DFT results

Crystal & Space group & Case & Functional & Result \\
\hline
AgCu & P4/mmm & uniaxial [100] strain of -2% & r2SCAN & strain energy 1.630 meV atom⁻¹; uniaxial stress (tension positive) -1.911 GPa \\
Ca$_2$Au$_4$GaGe$_3$ & P-4m2 & uniaxial [001] strain of +0.5% & LDA & calculated energy band gap 0.00 eV \\